r2SCAN+rVV10 run on HfSnS₃ [R-3, No. 148] finished: density = 5.40 g/cm³, energy above competing phases = 98 meV/atom, cohesive energy = 5.08 eV/atom; vs measured: HfSnS3 (orthorhombic, Pnma): density = 5.578 g/cm³ (calculated from X-ray cell)
r2SCAN meta-GGA run on tetragonal InTe [I4/mcm] finished: density = 6.04 g/cm³, energy above competing phases = 93 meV/atom, cohesive energy = 2.72 eV/atom; vs measured: density = 6.29 g/cm³ (298 K)
optB86b-vdW run on rock-salt tin monosulfide finished: density = 5.12 g/cm³, energy above competing phases = 40 meV/atom, states at Fermi level = 0.01 per eV per atom; vs measured: SnS (herzenbergite, Pnma): density = 5.197 g/cm³ (calculated from X-ray cell)
r2SCAN+rVV10 run on BaHfSe3 [Pnma] finished: density = 6.65 g/cm³, energy above competing phases = 30 meV/atom, cohesive energy = 5.32 eV/atom
r2SCAN+rVV10 run on nickel chromate (NiCrO₄) [Cmcm, No. 63] finished: density = 4.35 g/cm³, energy above competing phases = -90 meV/atom, cohesive energy = 5.03 eV/atom
r2SCAN meta-GGA run on PbTh₂N₂ [I4/mmm, No. 139] finished: density = 9.71 g/cm³, cohesive energy = 6.41 eV/atom, states at Fermi level = 0.458 per eV per atom
r2SCAN+rVV10 run on KLiAl₂Sb₂ [P-6m2, No. 187] finished: density = 3.47 g/cm³, energy above competing phases = 60 meV/atom, cohesive energy = 3.02 eV/atom
r2SCAN+rVV10 run on cubic perovskite CsCaBr3 [Pm-3m] finished: density = 3.79 g/cm³, energy above competing phases = -14 meV/atom, cohesive energy = 3.74 eV/atom; vs measured: CsCaBr3 (Pm-3m): density = 3.72 g/cm³ (Eu2+-doped)
r2SCAN meta-GGA run on BaAg₂S₂ [I4₁/amd, No. 141] finished: density = 5.17 g/cm³, cohesive energy = 3.81 eV/atom
r2SCAN+rVV10 run on Na₂SnAs₂ [Pna2₁, No. 33] finished: density = 3.90 g/cm³, cohesive energy = 2.78 eV/atom
DFT (PBE) run on HgTh2N2 [I4/mmm] finished: density = 10.49 g/cm³, energy above competing phases = -89 meV/atom, cohesive energy = 5.98 eV/atom, states at Fermi level = 0.43 per eV per atom
DFT (PBEsol) run on CaHf₂N₃ [P6₃/mmc, No. 194] finished: density = 9.78 g/cm³, states at Fermi level = 0.25 per eV per atom
r2SCAN meta-GGA run on CaCdZnP₂ [P2₁/m, No. 11] finished: density = 4.49 g/cm³, energy above competing phases = 17 meV/atom, cohesive energy = 3.05 eV/atom
r2SCAN+rVV10 run on AgIn₂AsSe₂ [R3m, No. 160] finished: density = 6.05 g/cm³, energy above competing phases = 122 meV/atom, cohesive energy = 3.15 eV/atom, states at Fermi level = 0.04 per eV per atom
r2SCAN meta-GGA run on Mg₆RhAl₂ [P-62m, No. 189] finished: density = 2.92 g/cm³, energy above competing phases = 134 meV/atom, cohesive energy = 2.70 eV/atom, states at Fermi level = 0.30 per eV per atom
r2SCAN meta-GGA run on Cs₂Na₃TaO₅ [C2/c, No. 15] finished: density = 5.30 g/cm³, energy above competing phases = 12 meV/atom, cohesive energy = 4.58 eV/atom